Computed values

Formula  Symmetry  Case  Method  Remark  Result
TaMoN  P4/nmm, no. 129  Ni_Mo center, 1/8 substitution  DFT-r2SCAN  doubtful  average distance from the dopant site to its nearest neighbor 2.077 angstrom
Ca5PdGa2  Fmmm, no. 69  In_Ga center, 1/8 substitution  DFT-PBEsol  -  average distance from the dopant site to its nearest neighbor 2.669 angstrom; ΔV/V (per-atom volumes) 1.198 %
Ag2CuAsO4  P1  H substituting for O (site 3 of 4), 1 in 16  DFT-r2SCAN  -  average distance from the dopant site to its nearest neighbor 1.571 angstrom; ΔV/V (per-atom volumes) 1.981 %
Cs2NaAlF6  Fm-3m, no. 225  S_F center, 1/24 substitution  DFT-r2SCAN  -  average distance from the dopant site to its nearest neighbor 2.374 angstrom; ΔV/V (per-atom volumes) 4.959 %
VOF2  P2_1/c, no. 14  As_O center, 1/8 substitution  DFT-r2SCAN  -  average distance from the dopant site to its nearest neighbor 1.671 angstrom; ΔV/V (per-atom volumes) 7.566 %
LiHFeAsO5  P-1, no. 2  P_O center (site 4 of 5), 1/20 substitution  DFT-r2SCAN  not the ground state; doubtful: a label or description may not fit the structure that was computed  average distance from the dopant site to its nearest neighbor 2.077 angstrom